Computed values

anisotropic Eliashberg theory in PBEsol run on Ti3P-type Nb3Si [P42/n] finished: anisotropic Eliashberg T_c = 0.3 K; vs lab value: superconducting temperature 0.3 K (Ti3P type)
anisotropic Eliashberg theory in PBEsol run on TcMn₆Os [P6̄m2] finished: anisotropic Eliashberg T_c = 10.9 K